r2SCAN+rVV10 predicts that WNi2Zn3 (P4/mmm) has a V/N of 12.5 Å^3/atom.

DFT-HSE06 gives monoclinic Mg2AgAu3Zn10 (Cm) (remark: doubtful: it includes the strain energy of another functional's geometry) a formation energy from the elements of -0.17 eV/atom.

DFT (LDA) predicts that orthorhombic Pd3Cu3Ga2 (Pmmm) has a mean density of states in a window of roughly ±0.2 eV centred on E_F of 0.259 states/eV per atom.

WC gives trigonal SnVMoS6 (P3m1) (under 3 GPa pressure) a mean density of states in a window of roughly ±0.2 eV centred on E_F of 0.311 states/eV per atom, a degree of spin polarisation around E_F of 31.22 % and a maximum atom-resolved spin moment of 0.999 Bohr magnetons.

DFT-PBEsol gives KCuBi2O2Se2 (P-4m2) (remark: without LO-TO splitting) a highest Γ-point phonon frequency of 397 cm-1.

DFT-HSE06 gives trigonal BaCa2MgSnSiO8 (P3) a theoretical min. direct gap of 5.018 eV.

DFT-r2SCAN gives trigonal AuAgZn2In2 (P3m1) a mean density of states in a window of roughly ±0.2 eV centred on E_F of 0.322 states/eV per atom.

DFT-HSE06 predicts that RbKH2I4 (I4) has a V/N of 37.8 Å^3/atom.

r2SCAN+D3(BJ)-ATM gives orthorhombic Na2H11PO8 (Pmn21) (+1.5% [100] uniaxial strain) a strain-induced change in total energy of 0.275 meV per atom and a stress along the uniaxial loading direction (positive for tension) of 0.631 GPa.

DFT-HSE06 gives tetragonal CsMg4SbP2 (P4/mmm) a theoretical min. direct gap of 1.699 eV, a Hill shear modulus of 14.67 GPa, a Hill-averaged Young's modulus of 37.35 GPa, an elastic modulus C11 of 78.41 GPa, an elastic modulus C12 of 11.76 GPa and an elastic modulus C13 of 9.77 GPa.

DFT-PBEsol predicts that rhombohedral LaAlSe3 (R-3c) (remark: without LO-TO splitting) has a highest Γ-point phonon frequency of 311 cm-1.

DFT-PBEsol predicts that Fe3GaN (Cmcm) (+0.5% biaxial strain in the (001) plane) has a V/N of 10.3 Å^3/atom.

mTASK gives monoclinic Sc2In2Sb3F3 (C2) (remark: doubtful: the gap is so narrow that the bands may be inverted) an effective mass of electrons of 0.11 m_0.

PET-OMat-S (machine-learned potential) predicts that cubic TiCoCuNi (F-43m) (remark: doubtful: the cell is unstable against strain in DFT) has an elastic modulus C11 of 138.9 GPa, an elastic modulus C12 of 180.8 GPa and an elastic modulus C44 of 98.57 GPa.

MEAM (force field) predicts that tetragonal MnFeNi6 (P4/mmm) has a V/N of 11.3 Å^3/atom.

DFT (LDA) gives monoclinic GeClBr (C2/m) (under 6 GPa pressure) an effective mass of electrons of 0.39 m_0.

EAM (force field) gives tetragonal Ti2FePd9 (P4/mmm) a Hill shear modulus of 39.50 GPa, a Hill-averaged Young's modulus of 109.3 GPa, an elastic modulus C11 of 186.1 GPa, an elastic modulus C12 of 143.9 GPa, an elastic modulus C13 of 143.8 GPa and an elastic modulus C33 of 181.2 GPa.

DFT-r2SCAN predicts that monoclinic InSiTe3 (C2/m) (remark: doubtful: it includes the strain energy of another functional's geometry) has a formation energy from the elements of -0.30 eV/atom.

MACE-MPA-0 (machine-learned potential) predicts that tetragonal Ca2LiGa3Al4 (P-4m2) has a V/N of 20.1 Å^3/atom.

DFT-HSE06 predicts that rhombohedral Zn2SbFe3O8 (R-3m) has a mean density of states in a window of roughly ±0.4 eV centred on E_F of 0.203 states/eV per atom, a degree of spin polarisation around E_F of -100 % and a maximum atom-resolved spin moment of 3.811 Bohr magnetons.

DFT-PBEsol gives rhombohedral MnFe2Al4 (R-3m) (under 15 GPa pressure) (remark: doubtful) an a-axis lattice constant of 4.031 Å, a c lattice constant of 17.90 Å, a D_calc of 5.429 g/cm³, a mean nearest-neighbor separation of 2.361 Å, a minimum first-shell distance around Mn of 2.426 Å and a longest Mn bond length in the first coordination shell of 2.632 Å.

r2SCANh predicts that orthorhombic Y3TaS7 (Cmcm) has a theoretical band-gap energy of 1.58 eV.

DFT-HSE06 predicts that scheelite-type barium molybdate ((001)-plane biaxial strain: +3%, cell clamped out of plane) has a theoretical band-gap energy of 5.68 eV. As measured, unstrained BaMoO4 (scheelite, I41/a) has an optical gap of 4.3 eV (powder, solid-state synthesis at 900 C, crystallite size 154 nm, UV-Vis absorption).

HLE16 gives monoclinic RbCrI3 (C2/m) (AFM stacking of FM (001) layers) a magnetization M of 0.00 μB per atom.

DFT-r2SCAN predicts that tetragonal Hf2CrNi (P4/mmm) has a magnetization M of 0.38 μB per atom.

DFT-r2SCAN predicts that Sc3Co4Cu (R-3m) has a mean density of states in a window of roughly ±0.2 eV centred on E_F of 0.695 states/eV per atom.

DFT-r2SCAN gives tetragonal V4Co5Sb5 (I-4) (ε_biax = -1% in the (100) plane) a V/N of 16.5 Å^3/atom.

DFT-PBEsol gives orthorhombic CoPd2 (Cmcm) (spin-parallel state) a magnetization M of 0.89 μB per atom.

DFT-r2SCAN predicts that rhombohedral MgHg6Se5Te2 (R3m) has a V/N of 31.0 Å^3/atom.

DFT-PBEsol predicts that triclinic ordered Cu2HgSi0.5Ge0.5S2Se2 (P1) (under 2 GPa pressure) has a V/N of 20.2 Å^3/atom.

DFT-PBEsol gives KGaC2O6 (R-3) an effective mass of electrons of 1.06 m_0.

optB88-vdW gives AuGe4GaSb4 (P2) (at 3 GPa) a V/N of 24.0 Å^3/atom.